Simulation summary

Experimentally, V3Si (Pm-3n) has a formation enthalpy of -0.4014 eV/atom (cubic).
Task: estimate the r2SCAN result for A15 trivanadium silicide (Pm3̄n, cubic).
Answer: formation enthalpy -0.51 eV/atom

Task: estimate the optB86b-vdW result for GaGeS (R3̄m, rhombohedral).
Answer: formation enthalpy -0.40 eV/atom

Task: estimate the r2SCAN result for EuRhAsF (P4/nmm).
Answer: formation enthalpy -2.17 eV/atom

Q: What does r2SCAN+rVV10 give for La₂BiTaO₇ (Cmcm, orthorhombic)?
A: The formation enthalpy is -3.07 eV/atom.

Q: What does r2SCAN+rVV10 give for Hg₃Cd₂Be₅Te₁₀ (C2, monoclinic)?
A: The formation enthalpy is -0.37 eV/atom.

Q: What does HSE06 give for In₂₉Ir₃O₄₈ (R3̄, rhombohedral)?
A: The formation enthalpy is -1.53 eV/atom.

Q: What does r2SCAN give for La₃As₂S (Immm, orthorhombic)?
A: The formation enthalpy is -2.07 eV/atom.

Q: What does r2SCAN+rVV10 give for Cu2HgSiSe2S2 (C2)?
A: The formation enthalpy is -0.42 eV/atom.

Task: estimate the HSE06 result for BaSr₃Ti₄O₁₂ (I4mm, tetragonal).
Answer: formation enthalpy -3.26 eV/atom

Task: estimate the r2SCAN result for RuB2 (R-3m).
Answer: formation enthalpy -0.27 eV/atom

Q: What does r2SCAN+rVV10 give for EuW₁₈S₃₅ (P3m1, trigonal)?
A: The formation enthalpy is -0.90 eV/atom.

Q: What does r2SCAN+U+rVV10 give for Rb2Cu3O4 (R-3m)?
A: The formation enthalpy is -1.02 eV/atom.

Task: estimate the r2SCAN result for BaInI₃ (Pnma, orthorhombic).
Answer: formation enthalpy -1.43 eV/atom

Q: What does r2SCAN give for KTiAs₂ (P6₃/mmc, hexagonal)?
A: The formation enthalpy is -0.67 eV/atom.

Q: What does r2SCAN give for BaPd₄Si₄ (I4/m, tetragonal)?
A: The formation enthalpy is -0.58 eV/atom.

Task: estimate the r2SCAN result for Fe₃As (Cmcm, orthorhombic).
Answer: formation enthalpy -0.04 eV/atom

Task: estimate the r2SCAN result for ScTc₄Ge₂ (P4₂/mnm, tetragonal).
Answer: formation enthalpy -0.39 eV/atom

Q: What does HSE06+D3 give for stibioclaudetite (SbAsO₃)?
A: The formation enthalpy is -1.26 eV/atom.

Q: What does r2SCAN give for Sr₂CoVAsO₃ (P4/nmm, tetragonal)?
A: The formation enthalpy is -2.21 eV/atom.

Q: What does r2SCAN give for CaTiTeO6 (P312)?
A: The formation enthalpy is -2.44 eV/atom.

Q: What does r2SCAN+rVV10 give for Cs₃Ga₂BTe₂S₄ (P1̄, triclinic)?
A: The formation enthalpy is -1.00 eV/atom.

Q: What does r2SCAN give for Hf4H (P3m1)?
A: The formation enthalpy is -0.09 eV/atom.

Q: What does r2SCAN give for Lu₂Mo₃O₁₂ (lutetium molybdate) (Pbcn, orthorhombic)?
A: The formation enthalpy is -2.70 eV/atom.

Q: What does r2SCAN+rVV10 give for K6Ba2SrTe6 (R-3)?
A: The formation enthalpy is -1.50 eV/atom.